Computed values

## MoNbTi (P3m1), (11-20) slab, 6.7 Å film
DFT (r2SCAN) results
average distance from each atom to its closest neighbor: 2.666 Å
slab thickness between the outermost nuclei: 4.424 Å
shortest interatomic distance: 2.632 Å